Computed values

formula  symmetry  theory  result
HgCu<sub>2</sub>SiTe<sub>2</sub>S<sub>2</sub>  C2, monoclinic  HSE06  calculated band gap 1.01 eV
ordered AuBr<sub>0.5</sub>Cl<sub>1.5</sub>(10-1) surface  P-1, triclinic  r2SCAN+rVV10  surface energy σ 0.21 J m⁻²
RbGe<sub>3</sub>As<sub>3</sub>  Pnma, orthorhombic  r2SCAN  bulk elastic modulus 15 GPa
LuScB<sub>2</sub>O<sub>6</sub>  R-3, rhombohedral  r2SCAN  crystal density 5.28 g/cm³; decomposition energy (negative if stable) 4 meV atom⁻¹; E<sub>coh</sub> 7.08 eV/atom
MnGe<sub>2</sub>Se<sub>4</sub>  R-3m, rhombohedral  r2SCAN+DMFT at 600 K  magnetic-ion PDOS normalized to the total DOS at the poorer DMFT gap edge (0 when the gap is absent or determined by a wide band) 0.00 %
InSb<sub>2</sub>Se<sub>3</sub>  P-3m1, trigonal  r2SCAN+rVV10  bulk elastic modulus 32 GPa
ordered Sc<sub>2</sub>Te<sub>2.5</sub>Se<sub>0.5</sub>  C2/m, monoclinic  HSE06  calculated band gap 0.00 eV
ZnLi<sub>4</sub>N<sub>2</sub>  Immm, orthorhombic  r2SCAN  enthalpy of formation -0.44 eV/atom